Computed values

With PBEsol (partly with r2SCAN force constants) + T-matrix and Boltzmann transport, we obtain for Ca on Al's site in alpha-Al2O3 (R-3c) (charge -1, no free-carrier scattering, averaged over directions) (remark: the same calculation in r2SCAN missed its lab check on dopants that give free carriers; the defect's scattering is probably a little low) a defect concentration n<sub>d</sub> that lowers κ<sub>L</sub> by 10% at room temperature of 4e+19 cm⁻³ and a defect concentration n<sub>d</sub> that lowers κ<sub>L</sub> by 50% at room temperature of 8e+20 cm⁻³.
Calculations on a La atom occupying an In lattice site in zinc indium gallium oxide ZnInGaO<sub>4</sub> (R3m) (ordered model, neutral, averaged over directions) with HSE06 (partly with r2SCAN force constants) + T-matrix and Boltzmann transport (remark: the same calculation in r2SCAN missed its lab check; the real, disordered material conducts heat much less well) yield a defect concentration n<sub>d</sub> that lowers κ<sub>L</sub> by 10% at room temperature of 7.7e+19 cm⁻³.
Calculations on a Li atom occupying an Al lattice site in wurtzite AlN (charge -2, no free-carrier scattering, averaged over directions) with HSE06 (partly with r2SCAN force constants) + T-matrix and Boltzmann transport (remark: the same calculation in r2SCAN missed its lab check on dopants that give free carriers; the defect's scattering is probably a little low) yield a defect concentration n<sub>d</sub> that lowers κ<sub>L</sub> by 10% at room temperature of 1.7e+19 cm⁻³ and a defect concentration n<sub>d</sub> that lowers κ<sub>L</sub> by 50% at room temperature of 2.2e+20 cm⁻³.
Calculations on Ca on C's site in C (Fd-3m) (charge -2, no free-carrier scattering) with r2SCAN + T-matrix and Boltzmann transport (remark: this method missed its lab check on dopants that give free carriers) yield a defect concentration n<sub>d</sub> that lowers κ<sub>L</sub> by 10% at room temperature of 1.7e+18 cm⁻³ and a defect concentration n<sub>d</sub> that lowers κ<sub>L</sub> by 50% at room temperature of 1.9e+19 cm⁻³.
Calculations on an interstitial F atom in 3C-SiC (F-43m) (charge -1, no free-carrier scattering) with PBEsol (partly with r2SCAN force constants) + T-matrix and Boltzmann transport (remark: the same calculation in r2SCAN missed its lab check on dopants that give free carriers; the defect's scattering is probably a little low; may not be converged in the phonon mesh) yield a defect concentration n<sub>d</sub> that lowers κ<sub>L</sub> by 10% at room temperature of 1.2e+19 cm⁻³ and a defect concentration n<sub>d</sub> that lowers κ<sub>L</sub> by 50% at room temperature of 1.9e+20 cm⁻³.
With r2SCAN + T-matrix and Boltzmann transport, we obtain for a Sb atom occupying a Ga lattice site in zinc-blende GaAs (charge +2, no free-carrier scattering) (remark: this method missed its lab check on dopants that give free carriers; the defect's scattering is probably a little low; the change in the bonds probably reaches beyond the atoms calculated) a defect concentration n<sub>d</sub> that lowers κ<sub>L</sub> by 10% at room temperature of 3.3e+19 cm⁻³ and a defect concentration n<sub>d</sub> that lowers κ<sub>L</sub> by 50% at room temperature of 4.8e+20 cm⁻³.
Calculations on Te on a lattice site in Si-I (charge +1, 1 unpaired electron, no free-carrier scattering) with r2SCAN + T-matrix and Boltzmann transport (remark: this method missed its lab check on dopants that give free carriers; leaves out scattering by the defect's spin or reorientation; sensitive to a small gap between the defect's levels) yield a defect concentration n<sub>d</sub> that lowers κ<sub>L</sub> by 10% at room temperature of 2.2e+18 cm⁻³ and a defect concentration n<sub>d</sub> that lowers κ<sub>L</sub> by 50% at room temperature of 4.6e+19 cm⁻³.
Calculations on a Fe atom occupying a Ga lattice site in wurtzite GaN (neutral, 5 unpaired electrons, averaged over directions) with r2SCAN + T-matrix and Boltzmann transport (remark: this method missed its lab check; leaves out scattering by the defect's spin or reorientation) yield a defect concentration n<sub>d</sub> that lowers κ<sub>L</sub> by 10% at room temperature of 1e+20 cm⁻³.
With r2SCAN + T-matrix and Boltzmann transport, we obtain for N on P's site in zinc-blende InP (F-43m) (neutral) (remark: this method missed its lab check) a defect concentration n<sub>d</sub> that lowers κ<sub>L</sub> by 10% at room temperature of 1.5e+19 cm⁻³ and a defect concentration n<sub>d</sub> that lowers κ<sub>L</sub> by 50% at room temperature of 2.3e+20 cm⁻³.
Calculations on an interstitial Zn atom in magnesium oxide MgO (Fm-3m) (charge +2, no free-carrier scattering) with HSE06 (partly with r2SCAN force constants) + T-matrix and Boltzmann transport (remark: the same calculation in r2SCAN missed its lab check on dopants that give free carriers; the defect's scattering is probably a little low) yield a defect concentration n<sub>d</sub> that lowers κ<sub>L</sub> by 10% at room temperature of 9.6e+18 cm⁻³ and a defect concentration n<sub>d</sub> that lowers κ<sub>L</sub> by 50% at room temperature of 1.5e+20 cm⁻³.
With HSE06 (partly with r2SCAN force constants) + T-matrix and Boltzmann transport, we obtain for O on N's site in beta-Si3N4 (P63/m) (2c (on the threefold axis) N site, charge -1, no free-carrier scattering, averaged over directions) (remark: the same calculation in r2SCAN missed its lab check on dopants that give free carriers; the defect's scattering is probably a little low; this method makes the pure crystal's conductivity far too high; a defect's relative effect may be much too large) a defect concentration n<sub>d</sub> that lowers κ<sub>L</sub> by 10% at room temperature of 8.4e+18 cm⁻³ and a defect concentration n<sub>d</sub> that lowers κ<sub>L</sub> by 50% at room temperature of 1.3e+20 cm⁻³.
Calculations on C on P's site in zinc-blende AlP (F-43m) (charge -1, no free-carrier scattering) with HSE06 (partly with r2SCAN force constants) + T-matrix and Boltzmann transport (remark: the same calculation in r2SCAN missed its lab check on dopants that give free carriers; the defect's scattering is probably a little low) yield a defect concentration n<sub>d</sub> that lowers κ<sub>L</sub> by 10% at room temperature of 1.7e+19 cm⁻³ and a defect concentration n<sub>d</sub> that lowers κ<sub>L</sub> by 50% at room temperature of 3.1e+20 cm⁻³.